Calculated properties

crystal; space group; method; crystallographic density Dx [g/cm^3]; energy relative to competing phases [meV per atom]
SnIrSe; P21/c; optB86b-vdW; 10.53; 0